| compound | case | functional | remark | result |
|---|---|---|---|---|
| β-Si3N4(0001) with 6.0 OH/nm² and 6.0 NH/nm² | reaction O-H* + butanal → O-(butanal·H)*, 1.50 nm² supercell, gas pressure 10 Pa | transition-state theory on HSE06-D3(BJ)//r2SCAN+rVV10 | r2SCAN+rVV10 missed its lab check on sticking probabilities; an unconfirmed saddle; the slab has a lower form; with estimated vibrations | Ea(from adsorbed state, 250 °C) in the Arrhenius rate law 0.87 eV; base-10 logarithm of the unimolecular rate constant from the adsorbed state in s⁻¹ at 250 °C 2.7; log10(k_−1/s⁻¹) for the reverse step at 250 °C 3.6; log10 of forward reaction events per site per second at 250 °C, disregarding the reverse reaction -3.5 |
| Cu2O(100) with 5.6 bridging OH per nm² (a model of copper's native oxide) | reaction [C5H7O2]* + Ru(tmm)(CO)3 → [C5H7O2]Ru(tmm)(CO)2* + CO (Ru(tmm)(CO)3 = tricarbonyl(trimethylenemethane)ruthenium) at a full inhibitor layer of acetylacetone (enol) (bound by Hacac + OH* → C5H7O2* + H2O; 2.8 per nm²), 1.43 nm² cell, gas at 10 Pa | transition-state theory on HSE06-D3(BJ)//r2SCAN+rVV10 | not checked against measurements; an unconfirmed saddle; with estimated vibrations | Ea(from adsorbed state, 250 °C) in the Arrhenius rate law 2.23 eV; base-10 logarithm of the unimolecular rate constant from the adsorbed state in s⁻¹ at 250 °C -9.1; log10(k_−1/s⁻¹) for the reverse step at 250 °C 4.0; base-10 logarithm of the reactive sticking coefficient, 250 °C -23.5 |
| pristine Cu(111) | reaction HfCl4 → HfCl3* + Cl* at a full inhibitor layer of butanethiol (bound by BuSH → C4H9S* + ½ H2; 6.1 per nm²), 1.48 nm² supercell, gas pressure 10 Pa | transition-state theory on optB88-vdW//r2SCAN+rVV10 | not checked against measurements; a higher saddle may lie on the way; an inhibitor lifts off the surface, over an unknown barrier; includes a rearrangement of the surface; the inhibitors move aside, over an unknown barrier; with estimated vibrations | Ea(from adsorbed state, 250 °C) in the Arrhenius rate law 2.18 eV; base-10 logarithm of the unimolecular rate constant from the adsorbed state in s⁻¹ at 250 °C -8.2; base-10 logarithm of the reactive sticking coefficient, 250 °C -21.5 |
| Si(100)-(2×1), with one H on each dimer atom, carrying the product of Si-H* + RuCpEt(CO)2 → Si-RuEt(CO)2* + CpH | reaction RuEt(CO)2* + H2 → RuH(CO)2* + C2H6 (with further changes of bonds), 1.18 nm² supercell, gas pressure 10 Pa | transition-state theory on optB88-vdW//r2SCAN+rVV10 | not checked against measurements; a lower path may exist; includes a rearrangement of the surface | Ea(from adsorbed state, 250 °C) in the Arrhenius rate law 0.82 eV; base-10 logarithm of the unimolecular rate constant from the adsorbed state in s⁻¹ at 250 °C 5.0 |
| a-SiO2 with a surface OH coverage of 4.1 per nm² | reaction C3H9Si* + H2 → C3H10Si + H* at a full inhibitor layer of (diethylamino)trimethylsilane (bound by SiMe3(NEt2) + H* → SiC3H9* + C4H11N; 2.8 per nm²), 1.45 nm² supercell, gas pressure 10 Pa | transition-state theory on ωB97M-V//r2SCAN+rVV10 | r2SCAN+rVV10 missed its lab check on layers' densities and losses; one patch of a glass that a learned potential made; the slab has a lower form | Ea(from adsorbed state, 250 °C) in the Arrhenius rate law 2.59 eV; base-10 logarithm of the unimolecular rate constant from the adsorbed state in s⁻¹ at 250 °C -16.0; log10(k_−1/s⁻¹) for the reverse step at 250 °C -4.2; log10 of the desorption rate constant of the gaseous product in s⁻¹ at 250 °C 12.8; base-10 logarithm of the reactive sticking coefficient, 250 °C -27.6 |
| pristine Mo(110) | reaction MoO2Cl2 → MoO2Cl* + Cl* at a full inhibitor layer of pyrrole (bound by pyrrole → C4H4N* + ½ H2; 4.6 per nm²), less one molecule per cell,, 1.54 nm² supercell, gas pressure 10 Pa | transition-state theory on r2SCAN+rVV10 | not checked against measurements; from a constrained structure, not a true saddle; the inhibitors move aside, over an unknown barrier; with estimated vibrations | Ea(from adsorbed state, 400 °C) in the Arrhenius rate law 2.21 eV; base-10 logarithm of the Arrhenius A factor for reaction from the adsorbed precursor state in s⁻¹ at 400 °C 13.2; base-10 logarithm of the unimolecular rate constant from the adsorbed state in s⁻¹ at 400 °C -3.3; log10(k_−1/s⁻¹) for the reverse step at 400 °C 12.0; log10 of forward reaction events per site per second at 400 °C, disregarding the reverse reaction -3.3 |
| hydrogen-passivated Si0.5Ge0.5(100)-(2×1) surface with a single H on every dimer atom | reaction Si-H* + HfCl4 → Si-Cl* + HfHCl3, 1.22 nm² supercell, gas pressure 10 Pa | transition-state theory on HSE06-D3(BJ)//r2SCAN+rVV10 | r2SCAN+rVV10 missed its lab check on sticking probabilities; one random arrangement of the alloy | Ea(from adsorbed state, 250 °C) in the Arrhenius rate law 1.12 eV; base-10 logarithm of the unimolecular rate constant from the adsorbed state in s⁻¹ at 250 °C 1.2; log10(k_−1/s⁻¹) for the reverse step at 250 °C 10.9; base-10 logarithm of the reactive sticking coefficient, 250 °C -9.4 |
| pristine TiN(100) | reaction MoCl5 → MoCl4* + Cl* at a full inhibitor layer of butyltrihydroxysilane (bound by Si(nBu)(OH)3 → SiC4H11O3* + ½ H2; 5.6 per nm²), 1.78 nm² supercell, gas pressure 10 Pa | transition-state theory on rev-vdW-DF2//r2SCAN+rVV10 | not checked against measurements; a surface atom is drawn up, over an unknown barrier; from a constrained structure, not a true saddle; its electronic state is in doubt; the adsorbed precursor is ionized, so this holds only at about one per cell; with estimated vibrations | Ea(from adsorbed state, 400 °C) in the Arrhenius rate law 5.61 eV; base-10 logarithm of the unimolecular rate constant from the adsorbed state in s⁻¹ at 400 °C -31.2 |
| amorphous TiO2 with 4.1 OH per nm² | reaction C6H6N* + H2O → aniline + OH* at a full inhibitor layer of aniline (bound by aniline + OH* → C6H6N* + H2O; 2.7 per nm²), 1.46 nm² cell, gas at 10 Pa | transition-state theory on optB88-vdW//r2SCAN+rVV10 | r2SCAN+rVV10 missed its lab check on layers' densities and losses; a lower path may exist; one patch of a glass that a learned potential made | Ea(from adsorbed state, 250 °C) in the Arrhenius rate law 0.42 eV; base-10 logarithm of the unimolecular rate constant from the adsorbed state in s⁻¹ at 250 °C 8.5; log10(k_−1/s⁻¹) for the reverse step at 250 °C 5.3; base-10 logarithm of the reactive sticking coefficient, 250 °C -2.1 |
| pristine Co(0001) | reaction Ru(tmm)(CO)3 → C7H5O3Ru* + H* (by C-H scission; Ru(tmm)(CO)3 = tricarbonyl(trimethylenemethane)ruthenium) at a full inhibitor layer of ethanol (bound by EtOH → C2H5O* + ½ H2; 5.4 per nm²), less one molecule per cell,, 1.47 nm² supercell, gas pressure 10 Pa | transition-state theory on optB88-vdW//r2SCAN+rVV10 | not checked against measurements; from a constrained structure, not a true saddle; the inhibitors move aside, over an unknown barrier; the reference layer relaxed to a lower form; the top may be a constrained point on the way into the layer; with estimated vibrations | Ea(from adsorbed state, 250 °C) in the Arrhenius rate law 0.93 eV; base-10 logarithm of the unimolecular rate constant from the adsorbed state in s⁻¹ at 250 °C 2.8; log10(k_−1/s⁻¹) for the reverse step at 250 °C 9.5; base-10 logarithm of the reactive sticking coefficient, 250 °C -9.7 |
| (-111) facet of monoclinic HfO2 bearing 2.3 terminal and 2.3 bridging hydroxyl (OH) groups per square nanometer | reaction OH* + aniline → NHPh* + H2O, 1.31 nm² supercell, gas pressure 10 Pa | transition-state theory on rev-vdW-DF2//r2SCAN+rVV10 | this method missed its lab check on sticking probabilities; a lower path may exist; an unconfirmed saddle; with estimated vibrations | Ea(from adsorbed state, 250 °C) in the Arrhenius rate law 1.16 eV; base-10 logarithm of the unimolecular rate constant from the adsorbed state in s⁻¹ at 250 °C 2.6; log10(k_−1/s⁻¹) for the reverse step at 250 °C 9.2; base-10 logarithm of the reactive sticking coefficient, 250 °C -3.9 |
| pristine W(110) | reaction Hf(NMe2)4 → C8H23HfN4* + H* (by C-H scission; Hf(NMe2)4 = tetrakis(dimethylamido)hafnium) at a full inhibitor layer of 1,3-dimethylimidazol-2-ylidene (bound by IMe → C5H7N2* + ½ H2; 3.4 per nm²), less one molecule per cell,, 1.48 nm² supercell, gas pressure 10 Pa | transition-state theory on rev-vdW-DF2//r2SCAN+rVV10 | not checked against measurements; with estimated vibrations | Ea(from adsorbed state, 250 °C) in the Arrhenius rate law 0.53 eV; base-10 logarithm of the unimolecular rate constant from the adsorbed state in s⁻¹ at 250 °C 3.4; log10(k_−1/s⁻¹) for the reverse step at 250 °C 4.2; base-10 logarithm of the reactive sticking coefficient, 250 °C -8.5 |